Calculated properties

When Sc3Ga2Al (space group P4/mmm) is calculated with r²SCAN, the ε″ (interband, 3 eV) is 15 and the ε″ (interband, 5 eV) is 7.9.